LuZrBi2 [R-3m] by r2SCAN (remark: the magnetic order is undecided) → magnetic moment 0.07 μB per atom
V5Ga2C3 [R-3m] by r2SCAN → magnetic moment 0.00 μB per atom